Crystal; Symmetry; Case; Method; Remark; Result
initially bare Ru(10-10), after adsorbing 1.1 Cl per nm²; -; reaction Cl(g) → Cl(surface), 0.92 nm² cell; rev-vdW-DF2//r²SCAN+rVV10; "r2SCAN+rVV10 missed its lab check; its electronic state is in doubt; r2SCAN+rVV10's magnetism here may be an artefact"; average ΔE of reaction over the coverage range from zero to the present coverage -4.04 eV
hydroxylated anatase TiO2(001), with 4.7 terminal OH per nm²; -; "surface Ti atom (bonded to 5 O, and to Cl of the adsorbate; 1.6 Å below the adsorbate-free surface's top heavy atom; one of 3 alike) beside intact adsorbed ZrCl4, coverage 0.78 per nm²"; r²SCAN on r²SCAN+rVV10 geometries; "the real surface's full reconstruction is left out; less sure, as electrons probably drifted into a level that the hole pulls down"; Ti Bader charge (core-hole state, incl. hole charge) 2.07 e
4H-carborundum; -; C_{Si}-Ti_{Si} associate, 4H polytype, charge -1, spin 1/2, on the quasi-cubic site of Si and the quasi-cubic site of Si, about C1 symmetry, nucleus: Si with 4 C at 1.83 to 1.90 Å, 3.03 Å from the atom with the most spin; DD-PBE0 on HSE06 geometries; the isotropic part lacks core polarization; "A_iso(²⁹Si) -43.3 MHz; ²⁹Si anisotropic HFCC A_aniso (A∥ = A_iso + 2A_aniso) -0.74 MHz"
bare amorphous Al2O3; -; "Cl atom (bonded to Ti; Cl-Ti 2.23 Å) of intact adsorbed TiCl4, coverage 0.90 per nm²"; r²SCAN ΔSCF on r²SCAN+rVV10 geometries; "not checked against measurements; one small patch, and a learned potential made the glass; at best metastable, as a reacted form is lower"; "Cl 2p3/2 core-level shift (CLS) from the line of Cl bound to Ti in gas-phase TiCl4 -1.89 eV; initial-state contribution to the Cl 2p3/2 core-level shift relative to Cl bonded to Ti in gas-phase TiCl4 -0.79 eV; final-state relaxation contribution to the Cl 2p3/2 chemical shift from chlorine bonded to titanium in the free TiCl4 molecule -1.10 eV"
CCHCHCHC* → CCHCHCC* + H* on Al-precovered Al/Co-terminated CoAl(110) (13.2 Al/nm²); -; 0.91 nm² cell; harmonic transition-state theory on RPBE//rev-vdW-DF2; the surface itself rearranges; "log10 of the forward rate constant in s⁻¹ at 200 °C -1.8; log10 of the forward rate constant in s⁻¹ at 300 °C 0.9; log10 of the forward rate constant in s⁻¹ at 400 °C 2.7; log₁₀(k_−1/s⁻¹), reverse step, per site with θ = 1 for each reacting adsorbate, T = 300 °C 3.1"
amorphous In-Ga-O with In:Ga = 2:1; -; "In atom (bonded to 6 O; 3.40 Å from the defect) at an O vacancy (charge 0; the missing O was bonded to 2 In and 1 Ga; nearest metals Ga at 1.5 Å, In at 1.9 Å, In at 2.4 Å, In at 3.2 Å and Ga at 3.3 Å)"; r²SCAN; "not checked against measurements; a learned potential made the glass; with the core hole its sign may differ"; "initial-state indium 1s core-electron binding energy minus its mean value in the film without defects 0.32 eV; initial-state In 1s core-level binding energy shift relative to the same atom in the defect-free structure 0.02 eV"
C substituting for N near the interface of Al2O3 on GaN(0001); -; 1.5 Å into the GaN from interface 1, the Ga face, (0001), of GaN against Al2O3; HISS; "one site in one model; includes a wider rearrangement of the stack; its depth differs with its charge; the same calculation in HSE06 missed its lab check"; "ε(+4/+3) − E_VBM, GaN 0.31 eV; ε(+3/0) − E_VBM, GaN 1.28 eV; ε(+3/-1) − E_VBM, GaN 1.23 eV"
amorphous InGaZnO_x (In/Ga/Zn molar ratio 1/2/1); -; "O atom (bonded to 2 Ga and 1 Zn; 2.78 Å from the defect) at an O vacancy holding one H (charge +1; as H on metal; the missing O was bonded to 1 In and 2 Ga; nearest metals Ga at 1.7 Å, In at 2.7 Å, Ga at 2.9 Å, Ga at 3.0 Å and Zn at 3.1 Å)"; HSE06 on r²SCAN geometries; "such values missed their lab check; a learned potential made the glass"; electric quadrupole coupling constant C_Q of the O-17 nucleus 4.14 MHz
bare Ir(111); -; ordered monolayer of the phosphonic acid C12H11O3P (R-PO(OH)2 → RPO3H* + ½ H2, R = biphenyl-4-yl); optB88-vdW on rev-vdW-DF2 geometries; this kind of calculation missed its lab check; surface density that minimises the energy per adsorbed molecule (3.93, 4.49 and 5.24 compared) 3.93 molecules/nm²
Os (osmium); P63/mmc; one fluorine atom captured by a single vacancy, vacancies in equilibrium, under 1 bar each of HF and H2, if no compound forms; r²SCAN+rVV10 on rescaled r²SCAN geometries; not checked against measurements; "common logarithm of the equilibrium F-to-host atom ratio in solid solution at 100 °C -81.9; common logarithm of the equilibrium F-to-host atom ratio in solid solution at 400 °C -47.3; common logarithm of the equilibrium F-to-host atom ratio in solid solution at 800 °C -31.2"
added Au atom in a-TiN; -; relaxed from the largest voids, mean over sites; PBEsol on r²SCAN geometries; "the same calculation in r2SCAN missed its lab check; a learned potential made the glass; other atoms move most in some hops; some hops don't start from their lowest state; an estimate, as the glass settled further at some sites; the glass settled further at some sites; single hops understate the barrier to diffusion"; transition-state solution energy for the easiest hop, relative to bulk gold 3.92 eV
amorphous InGaZnO_x (In/Ga/Zn molar ratio 1/4/1); -; "Ga atom (with a share of the trapped electrons; neighbours O at 1.85, 1.87 and 1.92 Å; nearest metal In at 2.67 Å; 1.46 Å from the defect) at an O vacancy holding one H (charge -1; as H on metal; the missing O was bonded to 1 In, 1 Ga and 1 Zn; nearest metals Ga at 1.5 Å, In at 1.8 Å, Zn at 2.3 Å, In at 3.4 Å and Ga at 3.6 Å)"; HSE06 on r²SCAN geometries; "such values missed their lab check; a learned potential made the glass; metals trap two of the electrons, and in HSE06 such forms are almost never as stable as charge +1"; "⁷¹Ga quadrupole coupling C_Q (eQV_zz/h) 13.5 MHz; electric field gradient asymmetry parameter 0.47"
hydroxylated wurtzite ZnO(0001), with 5.6 bridging OH per nm²; -; "O atom (bonded to H and C, and to Zn of the surface; donating an H bond to O) of intact adsorbed hexafluoroacetylacetone (enol), coverage 0.92 per nm²"; PBEsol ΔSCF on r²SCAN+rVV10 geometries; "its lab check passed, but had no case like this; the slab has an unscreened polarization field; the slab's own field lowers the top's lines by roughly 0.2 eV against the substrate's; a bond of the surface opens"; "BE(O 1s) relative to E_vac of the surface prior to adsorption (single-line experimental calibration) 536.00 eV; O 1s relative binding energy (substrate line set to zero) 2.47 eV"
Mg-doped AlSb (F-43m, 6.25% of Al sites substituted, 1.1×10²¹ cm⁻³); -; periodic array of neutral dopants, at the undoped r2SCAN+rVV10 lattice, no spin-orbit coupling; r²SCAN; not checked against measurements; "depth of EF below the valence-band edge for rigid undoped-host bands with the same hole count 0.272 eV; DOS at the Fermi level in the rigid-band approximation (undoped host, same hole density) 6.2e+21 per eV per cm³"
bare θ-TaN(0001), ending in Ta; -; "C atom (in C2H5O; bonded to 2 H, O and C) of reacted EtOH (split into C2H5O (on Ta) and H (on Ta)), coverage 1.12 per nm²"; r²SCAN on r²SCAN+rVV10 geometries; "the surface is metastable, as it has a lower form; other products may be lower"; "Bader charge on C in the ground state 0.40 e; C Bader charge (core-hole state, incl. hole charge) -0.66 e; core-hole-induced increase in the adsorbate's Bader electron count (overestimates CT) 0.44"
(2×1)-reconstructed Si(100) surface with each dimer atom capped by a single I; -; etch step F2(g) → F (on a further I) + F (on a further I), with none of the surface's bonds parted, and I-I formed (the first reaction of F2 near the Si-Si dimer bond of (*Si)2(*SiI)SiI), 1.18 nm² cell; r²SCAN+rVV10; includes the strain of a crowded layer; ZPE correction to the reaction energy (separated reactants → product) 0.01 eV
gaseous Ti(NHMe)(NMe2)3⁺; -; doublet, cation of: tris(dimethylamido)(methylamido)titanium; ωB97X-D3(BJ); -; "minimum Hirshfeld-partitioned net spin population of an N(CH₃)₂ ligand 0.01; maximum spin population on an individual dimethylamide ligand from Hirshfeld analysis 0.92"
a single Pd adatom at a close-packed step of Au(100); -; -; transition-state theory on PBEsol with r²SCAN+rVV10's prefactor; the same calculation in r2SCAN+rVV10 missed its lab check on barriers; "terrace diffusion hop rate per path at 25 °C 0.00011 s⁻¹; terrace diffusion hop rate per path at 100 °C 0.23 s⁻¹; terrace diffusion hop rate per path at 250 °C 1300 s⁻¹; terrace diffusion hop rate per path at 400 °C 160000 s⁻¹"
OH-covered β-Ga2O3(010) (terminal hydroxyl density 5.8 nm⁻², bridging hydroxyl density 5.8 nm⁻²); -; "C atom (in CH4GaO; bonded to 3 H and Ga) of the adsorbed product of the step O-GaMe2* + H2O → O-GaMe(OH)* + CH4 (earlier: GaMe3 binds at O-H and loses Me as CH4), coverage 0.73 per nm²"; HSE06 ΔSCF on r²SCAN+rVV10 geometries; "its lab check passed, but had no case like this; the product may have lower forms"; BE(C 1s) relative to E_vac of the surface prior to adsorption (single-line experimental calibration) 289.50 eV
S_O near the amorphous HfO2/MoS2 monolayer heterointerface; -; 5.5 Å into the amorphous HfO2 from interface 2, at a site bonded to 3 Hf; HSE06+D3(BJ); "one site in one model; not converged with the cell's size; its depth differs with its charge; this method missed its lab check"; "+4/+2 transition energy above the valence-band top of single-layer MoS2 1.34 eV; (+4/+2) thermodynamic charge transition level referenced to the conduction-band minimum of monolayer MoS2, positive downward 0.78 eV; Et − Ev (+4/+2), a-HfO2 2.21 eV; thermodynamic transition level (+4/+2), energy below the conduction band minimum of amorphous HfO2 3.35 eV; +2/0 transition energy above the valence-band top of single-layer MoS2 1.78 eV; (+2/0) thermodynamic charge transition level referenced to the conduction-band minimum of monolayer MoS2, positive downward 0.34 eV"
slab model of the monoclinic Hf0.5Zr0.5O2 (001) surface (P21/c, free-standing, 6 cation layers); -; Hf and Zr in alternate planes, 2×1 cell, bare, doped with 1 Ta for Hf and 1 N for O per 53 Å² cell, dopants in the second cation layer at the face with the lower vacuum level before doping; PBEsol on r²SCAN+rVV10 geometries; the same calculation in r2SCAN+rVV10 missed its lab check; Ta segregation energy relative to the central layer of the film, negative for favorable segregation -0.069 eV per Ta
H interstitial near the amorphous SiO2/monolayer MoS2 interface; -; 0.4 Å into the monolayer MoS2 from interface 2, bonded to 1 O at charge +1, bonded to 1 S at charge -1; HISS; "one site in one model; not converged with the cell's size; the same calculation in HSE06 missed its lab check"; 0/-1 transition energy above the valence-band top of single-layer MoS2 1.90 eV
SiH2CH3 adsorbed on Si-terminated PtSi(011) (axes b < a < c) precovered with 6.3 Cl per nm²; -; 1.58 nm² cell; rev-vdW-DF2; the surface itself rearranges; "net Bader charge of the adsorbate 0.41 e; work function shift upon adsorption -0.07 eV; highest adsorbate normal-mode frequency (harmonic approximation) 3048 1/cm"
the gas-phase reaction MoH2Cp2 + cyclo[NHSiH2NHSiH2] → MoH(NHSiH2NHSiH3)Cp2; -; "second reactant: a molecular model of a silazane ring of two Si; surface modeled: silicon nitride"; PW6B95-D3(BJ) on a saddle from the learned potential OrbMol-v2; "not checked against measurements; DFT didn't confirm this saddle; a structure keeps a stray imaginary mode"; relative electronic energy ΔE of the singlet TS (separated reactants as zero) 151.4 kJ/mol
Ga diffusion along the coincident-site Cu(111)/TaN(0001) heterointerface (N-terminated, WC-type TaN); -; matched at 4:3 surface cells, rotated by 30°, TaN strained by -0.6% and -0.6%; RPBE; "the same calculation in r2SCAN missed its lab check; an idealized interface"; "Em(Ga_Cu–V_Cu) along [-101] 0.55 eV; Em(Ga_Cu–V_Cu) along [1-21] 0.55 eV"
Mo(C6H6)2(ads) on bare monoclinic-phase WO3(001); -; coverage 0.92 per nm², intact; rev-vdW-DF2//r²SCAN+rVV10; "not checked against measurements; the gap nearly closes, so it's sensitive to the cell and method"; ΔE_ads (negative means binding) -1.90 eV
amorphous InGaZnO_x (In/Ga/Zn molar ratio 2/1/3); -; "O atom (bonded to 1 In, 1 Ga and 2 Zn; 2.85 Å from the defect) at an O vacancy holding one H (charge +1; as H on metal; the missing O was bonded to 2 In and 1 Ga; nearest metals In at 2.1 Å, In at 2.3 Å, Ga at 2.7 Å, Zn at 3.0 Å and Ga at 3.2 Å)"; HSE06 on r²SCAN geometries; "such values missed their lab check; a learned potential made the glass; includes a lasting rearrangement of the glass; the sign means little, as η is near 1"; electric quadrupole coupling constant C_Q of the O-17 nucleus -2.16 MHz
Cd-substituted cubic BN (F-43m) ([Cd] = 5.3×10²¹ cm⁻³, 6.25% of B sites); -; periodic array of neutral dopants, at the undoped r2SCAN lattice, no spin-orbit coupling; r²SCAN; not checked against measurements; calculated undoped host band gap 4.990 eV
Ga vacancy in the interface region of an Al2O3 overlayer on Ga-terminated GaAs(001); -; 3.2 Å into the GaAs from interface 1, the upper cation-terminated (001) face of GaAs against Al2O3, at a site bonded to 4 As; HSE; "one site in one model; a metastable level; includes a wider rearrangement of the stack; not converged with the cell's size; this method missed its lab check"; "ε(0/-1) − E_VBM, GaAs 0.92 eV; EC − Et (0/-1, GaAs) 0.33 eV; Et − Ev (0/-1), a-Al2O3 3.67 eV; thermodynamic transition level (0/-1), energy below the conduction band minimum of amorphous Al2O3 1.77 eV; ε(-1/-2) − E_VBM, GaAs 1.14 eV; EC − Et (-1/-2, GaAs) 0.11 eV"
gaseous Ni(OH)(dmamp); -; name: (1-dimethylamino-2-methyl-2-propoxo)(hydroxo)nickel; binary-encounter-Bethe (BEB) theory on Hartree-Fock orbitals with an ωB97M-V threshold; "not checked against measurements; its ionization threshold is unsure"; "total cross section for ionization by electron impact at 70 eV 21.8 Å²; total cross section for ionization by electron impact at 100 eV 22.1 Å²; total cross section for ionization by electron impact at 200 eV 18.8 Å²; total cross section for ionization by electron impact at 500 eV 11.7 Å²; total cross section for ionization by electron impact at 1000 eV 7.30 Å²"
Ga on Al's site near the interface of amorphous Al2O3 on amorphous InGa3Zn2O8; -; 0.3 Å into the amorphous Al2O3 from interface 2, at a site bonded to 4 O; HSE; "one site in one model; a metastable level; the glass itself may hold the carrier; this method missed its lab check; includes rebonding"; "vertical transition level relative to the a-InGa3Zn2O8 valence band maximum, q = +1 → 0 2.74 eV; Franck-Condon relaxation energy in charge state 0 after the vertical transition from +1 1.91 eV; ΔQ (+1/0) 4.3 amu^½ Å"
added Co atom in a-ZrSiO4; -; Fermi level at mid-gap; r²SCAN+rVV10 on r²SCAN geometries; "not checked against measurements; a learned potential made the glass"; most stable charge state 2 e